Y-Ag-Al compound YAg7Al5 (C2), neutral antisite Al on the Ag sublattice (next to 5 Ag, 5 Al and 2 Y), 26-atom supercell by DFT-LDA => density of states within about 0.4 eV of the Fermi level 0.287 states/eV per atom
ScMnAl (Imma), neutral Mn-on-Al antisite, 36-atom cell by HSE06 hybrid DFT => density of states within about 0.4 eV of the Fermi level 0.580 states/eV per atom, spin polarisation near the Fermi level -30.86 %, net spin moment of the cell 41.09 μB, largest spin moment on one atom 3.781 μB
titanium trialuminide (I4/mmm), Fe on the Al site (site 2 of 5), with 4.17% iron by r2SCAN meta-GGA => density of states within about 0.4 eV of the Fermi level 0.384 states/eV per atom, spin polarisation near the Fermi level 8.74 %, net spin moment of the cell 1.739 μB, largest spin moment on one atom 2.681 μB
Fe2SnBiO6 (R3), Ru substituting for Fe (3-fold site), 1 in 8 by HSE06 hybrid DFT (remark: not the ground state) => density of states within about 0.4 eV of the Fermi level 0.002 states/eV per atom, net spin moment of the cell 32 μB, largest spin moment on one atom 4.132 μB
L12 Ag3Au (Pm-3m) by SCAN+rVV10 => density of states within about 0.4 eV of the Fermi level 0.257 states/eV per atom
Hf3TiC4 (Pmmm), neutral Hf vacancy (site 2 of 2), 32-atom cell by r2SCAN meta-GGA => density of states within about 0.4 eV of the Fermi level 0.230 states/eV per atom
tetragonal dichromium boride, S on the B site, 1/8 substitution by BEEF-vdW => density of states within about 0.4 eV of the Fermi level 0.874 states/eV per atom
Nb3S4 (niobium sulfide) (P63/m), O on the S site (6-fold site), 1/16 substitution by r2SCAN meta-GGA => density of states within about 0.4 eV of the Fermi level 0.422 states/eV per atom
Ca3Cu4 (R-3), neutral Ca interstitial, 28-atom cell by DFT (PBEsol) (remark: doubtful: the cell, or its vacuum, may be too small for this result) => density of states within about 0.4 eV of the Fermi level 0.524 states/eV per atom
LaPd5P (lanthanum palladium phosphide) (P4/mmm), As on the P site, 1/4 substitution by HSE06 hybrid DFT => density of states within about 0.4 eV of the Fermi level 0.306 states/eV per atom
Ta7NbC8 (P2/m) by HSE06 hybrid DFT => density of states within about 0.4 eV of the Fermi level 0.253 states/eV per atom
Hf3NbAl2C2 (hafnium niobium aluminum carbide) (P3m1), Pb on the Al site (next to 6 Al, 3 Hf and 3 Nb), 1/8 substitution by DFT (PBEsol) => density of states within about 0.4 eV of the Fermi level 0.322 states/eV per atom